Simulation summary

When the Na_{Mg}–B_{Mg} pair in rock-salt MgO (charge -1, spin 1/2, about Cs symmetry) is calculated with DFT-HSE06, the net spin on all the B atoms is 0.65 electrons, the net spin on all the Mg atoms is 0.06 electrons, the net spin on all the Na atoms is 0.01 electrons and the net spin on all the O atoms is 0.29 electrons.

We ran PBEsol on HSE06 geometries on the Mg_{C}–B_{C} pair in diamond (C) (charge 0, spin 1/2, about Cs symmetry) and found that its net spin on all the B atoms is 0.00 electrons, its net spin on all the C atoms is 0.94 electrons and its net spin on all the Mg atoms is 0.06 electrons.